Within ωB97M-V/SMD//B3LYP-D4 with 12 explicit outer waters, [VO(H$_2$O)$_5$]²⁺ + NO$_3$⁻ = [VO(NO$_3$)(H$_2$O)$_4$]⁺ + H$_2$O (aqueous) (ligand, in any protonation state: nitrate) (remark: this method missed its lab check; the method's mean absolute error on like measurements is 2.5 log units; a structure keeps a stray imaginary mode) is found to have a log10 of the stability constant at 25 °C of 1.8 and a standard reaction Gibbs energy at 25 °C of -10.3 kJ/mol.
Within r2SCAN-D4/SMD//B3LYP-D4 with 12 explicit outer waters, [Hf(C$_2$O$_4$)$_2$(H$_2$O)$_4$] = [Hf(C$_2$O$_4$)$_2$(OH)(H$_2$O)$_2$]⁻ + H$_2$O + H⁺ in water (ligand, in any protonation state: oxalate) (remark: the same calculation in ωB97M-V/SMD missed its lab check; the method's mean absolute error on like measurements is 2.6 log units) is found to have an acidity constant pK_a at 25 °C of 3.7.
Within r2SCAN+rVV10, the etch step (*Ge)(*GeH)2Ge(OH) + HF(g) → (*GeH)2GeF(OH) + *GeH (HF breaking the Ge-Ge back bond) on Ge(110) surface with each topmost Ge atom bonded to one H atom (1.36 nm² cell) is found to have a Δμ$_⊥$ per cell (initial surface → TS, outward positive) of 0.11 e Å, a Hirshfeld charge of the reacting F in the TS of -0.12 e, a Hirshfeld charge of the reacting H in the TS of 0.09 e and an outward dipole moment of the cell with the products adsorbed, relative to the unreacted surface of -0.03 e Å.
Within DD-r2SCAN, Co on In's site in bixbyite In2O3 in Ia-3 (on the In site with 6 O neighbours at a mean 2.18 Å, net spin 1 μB at charge +1 and 2 μB at charge 0, in a metastable form at charge 0) (remark: a lower electronic state was found; such values missed their lab check) is found to have a vertical emission energy for radiative electron capture at charge state +1 of 1.01 eV and a Franck-Condon photoionization energy for electron release from charge 0 of 2.99 eV.
Within DD-PBE0 on HSE06 geometries, Mg on Si's site next to Ti on Si's site in 4H-SiC in P63mc (4H polytype, charge -1, spin 1/2, on the quasi-cubic site of Si and the quasi-cubic site of Si, about C1 symmetry, nucleus: C with 4 Si at 1.88 to 1.90 Å, 2.88 Å from the atom with the most spin) is found to have a carbon-13 contact hyperfine coupling of 11.6 MHz, a ¹³C anisotropic hyperfine parameter b (A∥ = a + 2b) of 6.21 MHz and an atomic spin population (Voronoi partitioning) of 0.055 electrons.
Within r2SCAN with HSE06 band edges, interstitial Ag in HfSiO4 in I41/amd (remark: a lower state may be missing; the carriers may be the host's own; a charge may not be stable; a further charge may be stable) is found to have a most positive stable charge of 3 e.
Al$_{Hf}$ in HfZrO$_4$ (HZO) in Pc, no. 7 (net spin 2 μB at charge +1 and 1 μB at charge 0) was studied in HSE06 hybrid DFT (remark: the same atoms are lower as another defect; the host also self-traps holes; from an extrapolated curve; such barriers missed their lab check, and real ones can be far lower), where its E$_b$,p (classical, CC diagram, q = 0 before capture) equals 0.10 eV and its Marcus barrier for hole capture in charge state 0 equals 0.11 eV.
Si$_2$H$_6$ on nickel-terminated δ-Ni$_2$Si(100) (axes b < a < c) with a pre-existing silicon coverage of 13.4 atoms per nm² (1.05 nm² cell) was studied in optB88-vdW//rev-vdW-DF2 (remark: the same calculation in rev-vdW-DF2 missed its lab check on clean surfaces), where its energy of adsorption (negative = exothermic) equals -0.53 eV.
A Se$_{Si}$-H$_{i}$ pair in diamond cubic silicon in Fd$\bar{3}$m, no. 227 (charge 0, spin 1/2, about C3v symmetry, nucleus: Si with 1 H at 1.53 Å and 3 Si at 2.33 Å, 4.59 Å from the atom with the most spin) was studied in HSE06 hybrid DFT (remark: the cell is far too small for this state; the isotropic part lacks core polarization), where its isotropic hyperfine constant a(²⁹Si) equals -32.3 MHz and its ²⁹Si anisotropic hyperfine parameter b (with A∥ = a + 2b) equals -0.03 MHz.
Within harmonic transition-state theory on r2SCAN+rVV10//rev-vdW-DF2, the reaction Al(CH3)2Cl* → Al(CH3)Cl* + CH3* on Al-terminated RuAl(100) precovered with 2.5 acac per nm² (1.61 nm² cell, acac: acetylacetonate) (remark: the same calculation in rev-vdW-DF2 missed its lab check on clean surfaces' barriers; the saddle has no imaginary mode on a rigid slab; may be too fast, as any rise to the separated fragments isn't counted) is found to have a log10 of the forward rate constant in s⁻¹ at 200 °C of -0.1, a log10 of the forward rate constant in s⁻¹ at 300 °C of 2.0 and a log10 of the forward rate constant in s⁻¹ at 400 °C of 3.4.
Within PBEsol on r2SCAN geometries, Pt impurity in NiSi$_2$ (nickel disilicide) in Fm$\bar{3}$m, no. 225 (rich limits set by the pure elements or spontaneous vacancies, ignoring other compounds) (remark: not checked against measurements) is found to have an equilibrium activation energy for diffusion by the interstitial mechanism, relative to its most stable site (Ni-rich limit) of 4.70 eV and an equilibrium activation energy for diffusion by the interstitial mechanism, relative to its most stable site (Si-rich limit) of 4.28 eV.
Within PBEsol ΔSCF on r2SCAN+rVV10 geometries, a surface Co atom (bonded to 9 Co, and to Cl of the adsorbate; 0.1 Å above the adsorbate-free surface's top heavy atom; one of 4 alike) beside intact adsorbed ZrCl4 on pristine cobalt (0001) substrate (coverage 1.19 per nm²) (remark: its lab check passed, but had no case like this; its calibration, in a metal, may not carry over; about the mean of a spin-split line) is found to have a Co 2p3/2 core-level binding energy (CLBE, Fermi-level reference, aligned to one measured peak) of 778.14 eV.
The band of the antisymmetric Mo-Cl stretch of Cl bonded to Mo (one mode per cell) at the reacting site after the step MoO2Cl2 → MoOCl2* + O* on pristine Pt(111) slab (1.1 nm² cell) was studied in rev-vdW-DF2 (remark: such values missed their lab check in r2SCAN+rVV10; the product may have lower forms), where its harmonic frequency equals 373 cm⁻¹.
A Ga atom (bonded to 5 O; to 4 O without the defect; 3.21 Å from the defect) at an O vacancy with one H 2.6 Å away (charge -1; as H on metal; the missing O was bonded to 1 In, 1 Ga and 1 Zn; the metals nearest to the vacant site are In at 1.5 Å, Ga at 1.6 Å, Ga at 2.6 Å, Ga at 3.5 Å and Ga at 3.6 Å) in amorphous InGaZnO4 was studied in r2SCAN meta-GGA (remark: not checked against measurements; a learned potential made the glass; the structure isn't a minimum in HSE06; metals trap two of the electrons, and in HSE06 such forms are almost never as stable as charge +1; without the cell's charged background, about 0.2 eV higher per unit of positive charge; with the core hole its sign may differ), where its initial-state Ga 1s binding energy relative to the average for gallium in the defect-free film equals -0.50 eV and its Ga 1s binding energy shift without final-state effects, relative to the same atom in the absence of the defect equals -0.58 eV.
Within BEEF-vdW + harmonic transition-state theory on rescaled rev-vdW-DF2 geometries and vibrations, nitrogen outdiffusion at the tungsten (100) surface (1.2 N atoms/nm², from its most stable site 2.15 to 4.3 Å deep to that up to 2.15 Å deep) (remark: the same calculation in rev-vdW-DF2 missed its lab check) is found to have a decimal logarithm of the rate constant k in reciprocal seconds at 200 °C of 4.7, a decimal logarithm of the rate constant k in reciprocal seconds at 300 °C of 6.1 and a decimal logarithm of the rate constant k in reciprocal seconds at 400 °C of 7.2.
Fe$_{i}$ in B1 magnesium oxide (in the lowest form on its migration path) was studied in HSE06 hybrid DFT (remark: a rival form or path lies close; not checked against measurements), where its relaxation volume in charge state 0 equals 27.6 Å^3.
An ordered monolayer of the carboxylic acid C7H6O2 (R-COOH → RCOO* + H*, R = phenyl, H* on a surface anion) on bare monoclinic ZrO2(001) (3.73 molecules per nm², 1 per cell) was studied in rev-vdW-DF2 (remark: this kind of calculation missed its lab check; such tilts were far too large; includes a rearrangement of the surface), where its inclination of the molecular tails to the surface normal equals 32 deg.
Within HSE06 hybrid DFT, Mg on Hf's site next to Ti on Hf's site in HfO2 in Pca21 (charge -1, spin 1/2, about C1 symmetry, nucleus: O with 3 Hf at 2.05 to 2.15 Å, 2.76 Å from the atom with the most spin) (remark: this charge is never the stable one; the electron may be partly the host's own) is found to have a principal component of A(¹⁷O) with the smallest absolute value of -0.88 MHz, a ¹⁷O A-tensor eigenvalue of intermediate magnitude of -0.97 MHz, a principal component of A(¹⁷O) with the largest absolute value of -13.6 MHz and a core-polarization contribution to the ¹⁷O isotropic hyperfine coupling constant of 3.28 MHz.
Within r2SCAN meta-GGA, interstitial Pd in W2C in P-31m (remark: not checked against measurements) is found to have a solution energy of Pd relative to bulk Pd of 4.18 eV.
Si-Ge bond oxidation by H$_2$O$_2$ + F⁻ (aqueous, SiGe cluster model Si(GeH$_3$)$_3$-GeH$_3$) (3 further explicit waters, etchant at 1 mol/L, its parts already together, multistep oxidation) was studied in ωB97M-V/C-PCM//B3LYP-D4 (remark: this method missed its lab check; ωB97M-V's barriers for Ge and SiGe are far above those from measured etch rates), where its Gibbs free energy barrier at 25 °C (largest rise from the reactants or any preceding minimum) equals 103.3 kJ/mol and its log10 k (Eyring, per bond, k in s⁻¹, 25 °C, 1 M preassociated etchant) equals -5.3.
Within ωB97M-V/SMD//B3LYP-D4, the aqueous cleavage of the Si-O bond of Si(OH)3-OSO2OH (a cluster model of SiO2 in sulfuric acid) by H2PO4⁻ (3 further explicit waters, etchant at 1 mol/L, associative path) (remark: this method missed its lab check) is found to have a gas-phase electronic contribution to ΔG‡ at 25 °C of 15.6 kJ/mol, a continuum solvation contribution to ΔG‡ at 25 °C of -1.3 kJ/mol, a ΔZPE‡ at 25 °C of 5.9 kJ/mol, a ΔH$_{therm}$ contribution to ΔG‡(25 °C) of -6.2 kJ/mol and a contribution of the entropy of activation to ΔG‡ at 25 °C (−TΔS‡) of 13.2 kJ/mol.
the gas-phase abstraction Ti(CH3)2Cp2 + OH → Ti(CH2)(CH3)Cp2 + H2O was studied in PBE0-D3(BJ)//ωB97X-D3(BJ) (remark: the same calculation in ωB97M-V missed its lab check on transition metals' reaction enthalpies), where its enthalpy of reaction at 298 K equals -88.0 kJ/mol.
Within transition-state theory on r2SCAN+rVV10, the reaction O-Si(NMe2)3* + H2O → O-Si(NMe2)2(OH)* + HNMe2 (co-reactant's ligand exchange; following O-H* + Si(NMe2)4 → O-Si(NMe2)3* + HNMe2; the grafted Si is bonded to one O of the surface) on α-cristobalite SiO$_2$(101) with a single-silanol surface concentration of 4.9 × 10¹⁴ cm⁻² (1.63 nm² cell) (remark: this method missed its lab check on barriers) is found to have a log_10 r for barrier crossing from the gas phase (r in s⁻¹ per unoccupied site, p = 1 Torr, T = 100 °C) of -4.9, a log_10 r for barrier crossing from the gas phase (r in s⁻¹ per unoccupied site, p = 1 Torr, T = 200 °C) of -3.7, a log_10 r for barrier crossing from the gas phase (r in s⁻¹ per unoccupied site, p = 1 Torr, T = 300 °C) of -2.9, a log_10 r for barrier crossing from the gas phase (r in s⁻¹ per unoccupied site, p = 1 Torr, T = 400 °C) of -2.3, a base-10 log of the elementary-step rate constant, in s⁻¹, from the adsorbed initial state at 100 °C of -3.2 and a base-10 log of the elementary-step rate constant, in s⁻¹, from the adsorbed initial state at 200 °C of -0.1.
a polar o-phase (Pca21) ZrO$_2$ (010) film with 6 layers of metal ions and vacuum on both sides (polar axis c, 2×1 cell, bare, doped with 1 Ti for Zr per 54 Å² cell, dopants in the middle layers) was studied in one-shot HSE06 on r2SCAN+rVV10 orbitals and geometries (remark: not checked against measurements), where its energy of solution of rutile TiO$_2$ with formation of monoclinic ZrO$_2$ equals 0.123 eV per Ti.
Ge-doped InN (P63mc, 2.78% of In sites substituted, 8.9×10²⁰ cm⁻³) (periodic array of neutral dopants, at the undoped r2SCAN lattice, no spin-orbit coupling) was studied in LAK on r2SCAN geometries (remark: not checked against measurements), where its height of the Fermi level above the conduction band bottom in the undoped crystal with the same free-electron density and a uniform neutralising background equals 1.523 eV.
The band of the bend of SiH bonded to two Ge and Si (the lower in wavenumber of 2 such; one mode per cell) at the reacting site before the step H* + H* → H2(g) (at neighbouring atoms of two dimers in one row (Si-H and Si-H)) on otherwise clean Si0.25Ge0.75(001)-2×1 (2.5 nm² cell) was studied in rev-vdW-DF2, where its harmonic frequency equals 532 cm⁻¹.
Within r2SCAN meta-GGA, P at a vacancy trap on the Ti sublattice of TiN (titanium nitride) in Fm$\bar{3}$m, no. 225 (P next to 3 N) is found to have a shortest phosphorus-nitrogen distance of 1.76 Å and an off-center displacement of P from the vacancy at the nearest ideal Ti site of 0.35 Å.
a polar o-phase (Pca21) Hf$_{0.5}$Zr$_{0.5}$O$_2$ (111) film with 6 layers of metal ions and vacuum on both sides (polar axis c, Hf and Zr in alternate planes, with 1 × (OH⁻ added on the positive face and H⁺ added on the negative face), doped with 1 Ti for Hf per 45 Å² cell, dopants in the middle layers) was studied in r2SCAN+rVV10 (remark: not checked against measurements), where its mean change on doping in the bond vectors of cation layer 1, counted from the polarization's positive face equals 0.01 Å, its mean change on doping in the bond vectors of cation layer 2, counted from the polarization's positive face equals 0.01 Å, its mean change on doping in the bond vectors of cation layer 3, counted from the polarization's positive face equals 0.04 Å, its mean change on doping in the bond vectors of cation layer 4, counted from the polarization's positive face equals 0.07 Å, its mean change on doping in the bond vectors of cation layer 5, counted from the polarization's positive face equals 0.04 Å and its mean change on doping in the bond vectors of cation layer 6, counted from the polarization's positive face equals 0.01 Å.
An O atom (neighbours Ga at 1.85 Å (which has 5 O), Ga at 1.87 Å (5 O), Ga at 1.88 Å (3 O); 5.05 Å from the defect) at an O vacancy holding one H (charge 0; as H on metal; the missing O was bonded to 3 Ga; nearest metals Ga at 2.1 Å, Ga at 2.3 Å, Ga at 2.5 Å, Ga at 3.2 Å and In at 3.4 Å) in a-In-Ga-O (cation ratio In:Ga = 1:5) was studied in r2SCAN meta-GGA (remark: not checked against measurements; a learned potential made the glass; this form is never the stable one in HSE06), where its ¹⁷O isotropic hyperfine coupling constant equals -29.0 MHz, its ¹⁷O hyperfine coupling A$_{xx}$ (smallest-magnitude principal value) equals -18.2 MHz, its ¹⁷O hyperfine tensor eigenvalue of second-largest magnitude equals -18.5 MHz and its principal value of A(¹⁷O) with the largest magnitude equals -50.3 MHz.
Within r2SCAN ΔSCF, an N atom (bonded to 6 Ti at 2.09 to 2.14 Å; 3.1 Å from the defect's centre; 4.3 Å into the electrode from the electrode's outer plane) at an N vacancy (4.3 Å into the electrode from the electrode's outer plane) in a stack of monoclinic ZrO$_2$(010) sandwiched between TiN(001) electrodes with an excess of 5.5 O atoms/nm² (remark: atoms' shifts narrowly missed their lab check; one small model of the interface) is found to have a N 1s CLS vs. the same atom with the defect absent of 0.13 eV.
interstitial gallium near the interface between amorphous Al$_2$O$_3$ and the underlying amorphous InGa$_3$Zn$_2$O$_8$ (6.8 Å into the amorphous InGa3Zn2O8 from interface 1, bonded to 4 O at charge +3, bonded to 1 In + 3 O at charge +1) was studied in HSE06 hybrid DFT (remark: one site in one model; a metastable level; includes a wider rearrangement of the stack; not converged with the cell's size; this method missed its lab check; includes rebonding), where its optical (vertical) transition level ε$_{opt}$(+2→+1) with respect to the valence band maximum of amorphous InGa$_3$Zn$_2$O$_8$ equals 2.99 eV, its ionic relaxation energy in charge state +1 after a vertical transition from charge state +2 equals 1.37 eV, its optical (vertical) transition level ε$_{opt}$(+1→+2) with respect to the valence band maximum of amorphous InGa$_3$Zn$_2$O$_8$ equals 0.60 eV, its ionic relaxation energy in charge state +2 after a vertical transition from charge state +1 equals 1.01 eV and its configuration coordinate displacement ΔQ for the +2/+1 transition equals 34.3 amu^½ Å.
CoAl in Pm-3m (in compression along [110], other stresses relaxed) was studied in DFT (PBEsol), where its true stress in compression at 12% strain equals 27.9 GPa, its true stress in compression at 13% strain equals 27.5 GPa and its true stress in compression at 14% strain equals 26.4 GPa.